Computed values

According to r²SCAN molecular dynamics, one impact of a neutral 5 eV H atom on bare W(110) (incident along the normal, aimed at a point 0.1 Å from the highest W atom, on a line that passes 0.10 Å from W at the top and 1.48 Å from W 2.1 Å below the top, slab at 0 K, depths below the host's highest atom, negative above it) (remark: one trajectory, not a mean; leaves out the loss to the electrons, which may be larger) has an instantaneous slab kinetic energy (t = 0.3 fs) of 0.00 eV, an instantaneous slab kinetic energy (t = 2.2 fs) of 0.00 eV, an instantaneous slab kinetic energy (t = 3.9 fs) of 0.00 eV, an instantaneous slab kinetic energy (t = 5.9 fs) of 0.02 eV, an instantaneous slab kinetic energy (t = 6.8 fs) of 0.08 eV and an instantaneous slab kinetic energy (t = 8.7 fs) of 0.11 eV.
At the DFT-r2SCAN level, an O atom (bonded to 2 In and 2 Zn; 2.96 Å from the defect) at interstitial H (charge -1; as H on metal; nearest metals Zn at 1.7 Å, In at 1.8 Å, In at 3.1 Å, Zn at 3.1 Å and In at 3.3 Å) in amorphous In-Zn oxide (In:Zn = 1:1) (remark: such values missed their lab check; a learned potential made the glass; usually not the lowest form at this charge; includes a lasting rearrangement of the glass) shows a nuclear quadrupole coupling constant C_Q of ¹⁷O of 1.37 MHz and an EFG asymmetry parameter η of 0.39.
At the RPBE//rev-vdW-DF2 level, NiCl₂* + Al* → NiCl* + AlCl* on NiAl(110) (mixed Al/Ni termination) (remark: a lower minimum lies just before the saddle) shows an activation barrier with respect to the separately adsorbed reactants of 0.12 eV.
At the rev-vdW-DF2 level, an ordered monolayer of the phosphonic acid C6H2F5O3P (R-PO(OH)2 → RPO3H* + ½ H2, R = pentafluorophenyl) on bare (111)-oriented copper surface (1-molecule cell, 2.6 molecules/nm²) (remark: this kind of calculation missed its lab check; such changes were mostly too negative) shows a Φ_coated − Φ_uncoated of -0.13 eV.